With GFN1-xTB (tight binding), we obtain for MoSi4C5 (P3m1) a bulk modulus of 173 GPa.
With PET-OMat-S (machine-learned potential), we obtain for VAlCSi (R3m) a bulk modulus of 152 GPa.
With PBEsol, we obtain for B2NP (P3m1) a bulk modulus of 222 GPa.
Calculations on HgPdSi2 (Cmcm) with PET-OMat-S (machine-learned potential) yield a bulk modulus of 87 GPa.
Calculations on LaLuO2S (P3m1) with PBE yield a bulk modulus of 39 GPa.
As measured, SrTiO3 (Pm-3m) has a bulk modulus of 179 GPa. Calculations on tausonite (strontium titanium oxide) with rigid-ion Morse (force field) yield a bulk modulus of 169 GPa.
Calculations on Sc4CuAgAl2 (P4/mmm) with MACE-MPA-0 (machine-learned potential) yield a bulk modulus of 71 GPa.
With GFN1-xTB (tight binding), we obtain for WSSe (P-3m1) a bulk modulus of 59 GPa.
Calculations on HfNb3C2N2 (P-6m2) (on the lattice of TiNb3C2N2) with PBE yield a bulk modulus of 350 GPa.
With PBE, we obtain for In3PAs2 (I-4m2) a bulk modulus of 52 GPa.
With MACE-MPA-0 (machine-learned potential), we obtain for In3GaNAs3 (Pmm2) a bulk modulus of 64 GPa.
Calculations on Ba2TiMnO6 (Fm-3m) with PBEsol (remark: not the ground state) yield a bulk modulus of 180 GPa.
With GFN1-xTB (tight binding), we obtain for CGeSi14 (P-42m) a bulk modulus of 94 GPa.
With PBE, we obtain for Be5Hf (P6/mmm) a bulk modulus of 132 GPa.
Calculations on In3Ga2AlSb6 (Cm) with PET-OMAD-S (machine-learned potential) yield a bulk modulus of 45 GPa.
Calculations on ZrZn2Ga (P4/mmm) with PBEsol yield a bulk modulus of 115 GPa.
With PBEsol, we obtain for wurtzite gallium bismuthide a bulk modulus of 42 GPa.
Experiment gives ZrGeO4 (I41/a) a bulk modulus of 238 GPa. Calculations on zirconium germanate (Pmn21) with MACE-MPA-0+D3(BJ) (machine-learned potential) yield a bulk modulus of 201 GPa.
Calculations on ZrTiGeSi3 (C2) with PET-MAD-S 1.6 (machine-learned potential) yield a bulk modulus of 114 GPa.
Calculations on NaAsSe2 (R-3m) with r2SCAN yield a bulk modulus of 45 GPa.
With PBE, we obtain for KTlI2 (P4/mmm) a bulk modulus of 14 GPa.
Calculations on MoSiC2 (P63mc) with PET-MAD-S 1.6 (machine-learned potential) yield a bulk modulus of 214 GPa.
When BN (P63mc) is measured, the bulk modulus is 400 GPa (wurtzite, 300 K). With PBE, we obtain for w-boron nitride a bulk modulus of 373 GPa.
Experiment gives CdTe (zincblende, F-43m) a bulk modulus of 42.4 GPa. Calculations on wurtzite cadmium telluride (P63mc) with bond-order (force field) yield a bulk modulus of 37 GPa.